HSE06 run on AgAl3Ti2 (Cmmm), -1.5% biaxial strain in the (010) plane finished: calculated electronic band gap = 0.00 eV